First-principles data

According to GGA-PBEsol, anatase TiO2 with 2 Sc for Ti and 1 O vacancy in 8 formula units (lowest arrangement found, stress-free, space group P1, the ideal anatase cell's axes a ≤ b, single domain at 0 K and fixed strain) (remark: the same calculation in r2SCAN+rVV10 missed its lab check; the anatase cell is probably only metastable; the anatase cell is partly reconstructed) has a ⟨εs⟩ of 20.6, a static dielectric constant ε0 in the a direction of 16.8, a b-axis static k value of 23.2 and a static permittivity εc of 21.9.
At the r2SCAN+rVV10 level, polar o-ZrO2 with 3.12% of the cations replaced by Ba and 1.56% of the O sites left vacant as compensation ((001) film, +2% epitaxial strain, one Zr31BaO63 SQS supercell) (remark: not checked against measurements) shows an εr^S (static, mean) of 28.1, an out-of-plane static relative permittivity of the film, strain-clamped of 29.9, an orientationally averaged ε∞ of 5.01, a low-frequency dielectric constant along [100], the long axis, at constant strain of 23.2, a constant-strain static dielectric constant, b-axis component of 31.0 and an ε33^S (static, polar axis c) of 29.9.
According to GGA-PBEsol, the anatase polymorph of TiO2 with 1 Y and 1 Sb incorporated substitutionally at Ti sites for every 8 formula units (minimum-energy configuration among those examined, no residual stress, sp. gr. P1, anatase parent-cell axes (a ≤ b), monodomain at constant strain and 0 K) (remark: the same calculation in r2SCAN+rVV10 missed its lab check; functionals disagree on whether it's polar; the cell is polar, so this may be a frozen ferroelectric's response) has a ⟨εs⟩ of 39.1, a static dielectric constant ε0 in the a direction of 40.0, a b-axis static k value of 55.7 and a static permittivity εc of 21.5.
According to HSE06 hybrid DFT, monoclinic (P21/c) HfO2 with Sr on 6.25% of the cation sites and compensating vacancies on 3.12% of the O sites, with the dopants filling adjacent cation planes in turn, normal to the polar phase's c axis (stress-free, Hf30Sr2O62 cell) has an εr^S (static, mean) of 16.8, a smallest principal static relative permittivity, strain-clamped of 14.8, a middle principal static relative permittivity at fixed strain of 17.1 and a highest principal component of the static clamped-strain permittivity of 18.5.
According to HSE06 hybrid DFT, monoclinic (P21/c) HfO2 with Mg on 6.25% of the cation sites and Ta on 12.5% of the cation sites (stress-free, one quasi-random Hf26Ta4Mg2O64 cell) has an εr^S (static, mean) of 17.9, a smallest principal static relative permittivity, strain-clamped of 15.0, a middle principal static relative permittivity at fixed strain of 18.4 and a highest principal component of the static clamped-strain permittivity of 20.2.
According to r2SCAN+rVV10, ZrO2 with the monoclinic P21/c structure, Ni acceptors on 6.25% of the cation sublattice, O-site vacancies (3.12%) providing charge compensation (stress-free, Zr30Ni2O62 SQS supercell, one configuration) has an εr^S (static, mean) of 18.8, a smallest principal static relative permittivity, strain-clamped of 15.8, a middle principal static relative permittivity at fixed strain of 19.8 and a highest principal component of the static clamped-strain permittivity of 21.0.
At the GGA-PBEsol level, tetragonal ZrO2 in P42/nmc with La at 6.25% and Ga at 6.25% of the cation sites and O vacancies at 3.12% of the O sites for charge neutrality (stress-free, Zr28La2Ga2O62 SQS supercell, one configuration) (remark: the same calculation in r2SCAN+rVV10 missed its lab check; the tetragonal cell is distorted, and is tetragonal only on average) shows an εr^S (static, mean) of 33.3, a smallest principal static relative permittivity, strain-clamped of 27.5, a middle principal static relative permittivity at fixed strain of 31.5 and a highest principal component of the static clamped-strain permittivity of 41.0.
At the GGA-PBEsol level, perovskite-phase CaTiO3 with 1 yttrium and 1 niobium co-substituted for titanium in every 8 formula units (stress-free P1 cell, most stable ordering found, pseudocubic frame with a ≤ b ≤ c, single-domain state at 0 K, strain held fixed) (remark: the same calculation in r2SCAN+rVV10 missed its lab check; the cell is polar, so this may be a frozen ferroelectric's response; r2SCAN+rVV10 overestimates undoped CaTiO3's permittivity) shows a ⟨εs⟩ of 134, a static dielectric constant ε0 in the a direction of 196, a b-axis static k value of 118 and a static permittivity εc of 88.6.
According to r2SCAN meta-GGA, Si-doped m-ZrO2 (P21/c), 6.25 cat% Si (coherent with the (111) plane of the polar phase at -2% biaxial strain, in its own most stable orientation, one SQS supercell (Zr30Si2O64)) (remark: not checked against measurements; the monoclinic phase is strongly distorted) has an εr^S (static, mean) of 22.0, a clamped out-of-plane static permittivity, long axis ≈55° and twofold axis ≈55° from the film normal, normal within its acute angle of 20.2, an orientationally averaged ε∞ of 4.74, a smallest principal static relative permittivity, strain-clamped of 16.7, a middle principal static relative permittivity at fixed strain of 21.6 and a highest principal component of the static clamped-strain permittivity of 27.6.
According to r2SCAN meta-GGA, polar o-ZrO2 with 3.12% of the cations replaced by Ca and 1.56% of the O sites left vacant as compensation ((001) film, +2% epitaxial strain, one Zr31CaO63 SQS supercell) (remark: not checked against measurements) has an εr^S (static, mean) of 28.7, an out-of-plane static relative permittivity of the film, strain-clamped of 31.0, an orientationally averaged ε∞ of 4.95, a low-frequency dielectric constant along [100], the long axis, at constant strain of 22.7, a constant-strain static dielectric constant, b-axis component of 32.4 and an ε33^S (static, polar axis c) of 31.0.
According to r2SCAN+rVV10 with PBEsol's Born charges and ε∞, SrZrO3 perovskite (epitaxial (001) film at -2% misfit strain, P21/m symmetry, apc ≤ bpc, single-domain state at 0 K, strain held fixed) (remark: not checked against measurements) has a ⟨εs⟩ of 32.3, a total (electronic + ionic) out-of-plane dielectric constant of 41.2, a static dielectric constant ε0 in the a direction of 26.6, a b-axis static k value of 28.9 and a static permittivity εc of 41.2.
At the r2SCAN+rVV10 with PBEsol's Born charges and ε∞ level, anatase TiO2 with 1 Be for Ti and 1 O vacancy in 12 formula units (lowest arrangement found, stress-free, space group Cm, the ideal anatase cell's axes a ≤ b, single domain at 0 K and fixed strain) (remark: this method missed its lab check) shows a ⟨εs⟩ of 34.5, a static dielectric constant ε0 in the a direction of 44.2, a b-axis static k value of 35.8 and a static permittivity εc of 23.4.